Simulation summary

According to GGA-PBEsol, aluminum incorporated on the mercury sublattice ($\mathrm{Al_{Hg}}$) (site 2 of 2) in Hg$_2$SiS$_4$ (I$\bar{4}$, tetragonal) (1 in 10) has a substitution energy of -0.93 eV.
According to r2SCAN meta-GGA, MgYAlGe2 (P3m1) has a lattice constant a of 4.264 angstrom and a unit cell dimension c of 6.908 angstrom.
According to GGA-PBEsol, gold incorporated on the magnesium sublattice ($\mathrm{Au_{Mg}}$) (next to 4 Ag and 2 Mg) in Sr$_2$Mg$_3$Ag$_2$ (C2/m, monoclinic) (1 in 12) has a substitution energy of -0.64 eV.
According to PET-OMAD-S (machine-learned potential), Si substituting for In in CuInTe2 (I-42d) (1 in 8) has a substitution energy of 1.39 eV.
According to optPBE-vdW, Cs$_2$KMoBr$_3$Cl$_3$ (Fmm2, orthorhombic) has a volume per atom of 34.8 Å³ per atom.
According to r2SCAN meta-GGA, the Ti$_6$In$_2$N (111) surface (Fm$\bar{3}$m, cubic) (9.5 Å film) has a workfunction of 4.57 eV.
At the r2SCAN meta-GGA level, phosphorus incorporated on the sulfur sublattice ($\mathrm{P_{S}}$) (site 5 of 5) in HgZn$_5$S$_5$Se (P3m1, trigonal) (1 in 20) shows a lattice constant a of 3.879 angstrom, a unit cell dimension c of 19.41 angstrom, a ⟨d⟩ from the doped site to its 4 NNs of 2.310 angstrom and a relative variation of the volume per atom of 0.012 %.
According to r2SCAN meta-GGA, phosphorus incorporated on the arsenic sublattice ($\mathrm{P_{As}}$) in Ti$_2$NiAs (P$\bar{1}$, triclinic) (1 in 8) has a lattice constant a of 3.555 angstrom, a length of lattice vector b of 4.979 angstrom, a unit cell dimension c of 7.069 angstrom, a ⟨d⟩ from the doped site to its 9 NNs of 2.523 angstrom and a relative variation of the volume per atom of -0.846 %.
At the HSE06 hybrid DFT level, a neutral missing germanium atom ($\mathrm{v_{Ge}}$) in Ti$_{10}$Ge$_3$Si$_3$ (P$\bar{6}$2m, hexagonal) (32-atom cell) shows a density of states within about 0.4 eV of the Fermi energy of 0.527 states/eV per atom.
At the r2SCAN meta-GGA level, Ta$_3$W$_2$Mo$_2$P$_7$ (P3m1, trigonal) shows a lattice constant a of 3.269 angstrom and a unit cell dimension c of 22.69 angstrom.
At the GGA-PBEsol level, bismuth incorporated on the selenium sublattice ($\mathrm{Bi_{Se}}$) in Ag$_2$InBSe$_4$ (I$\bar{4}$, tetragonal) (1 in 16) (remark: doubtful: differences from other cells or methods may come from unequal k-meshes, smearings or other settings) shows a maximum site-projected spin moment of 0.130 Bohr magnetons.
At the HSE06 hybrid DFT level, V substituting for Si in B20 NiSi (P213) (1 in 16) shows a density of states within about 0.4 eV of the Fermi energy of 0.270 states/eV per atom.